ScZn2SbO6 (R3) (uniaxial strain ε = +2.4% along [0001]) was studied in HSE06+BSE, where its refractive index n at 589 nm with electron-hole interaction equals 2.063.

SrMg2PAs (I4mm) was studied in PBEsol, where its elastic constant C33 equals 79.62 GPa, its elastic constant C44 equals 0.68 GPa, its Poisson's ratio (Hill) equals 0.380 and its reciprocal of the direction-averaged inverse hole effective mass equals 0.421 m₀.

Within r²SCAN, Cd5S2SeTe2 (R3m) (remark: without LO-TO splitting) is found to have a top zone-centre optical mode of 284 cm⁻¹.

Within r2SCAN+rVV10, AgCuAl2Se4 (I-42m) is found to have a formation energy from the elements of -0.7 eV atom⁻¹.

POCl (P4/nmm) was studied in rev-vdW-DF2 (remark: without LO-TO splitting), where its top zone-centre optical mode equals 550 cm⁻¹.

Within PBEsol, BaSrTa4O12 (P2/m) (remark: doubtful: the cell and its end members may not have kept one structure) is found to have an excess enthalpy over a mechanical mixture of Pbam BaTa2O6 and Pbam SrTa2O6 of 3.640 meV/atom.

CuInAl3GaO8 (R3m) (-1.5% biaxial strain parallel to (0001)) was studied in HSE06, where its theoretical smallest direct gap equals 1.623 eV, its energy relative to the unstrained structure equals 5.015 meV/atom and its direction-averaged in-plane stress σip (positive for tension) equals -5.405 GPa.

Within optPBE-vdW, WHfMoO6 (P1) (remark: not the ground state) is found to have a V/N of 18 Å^3/atom.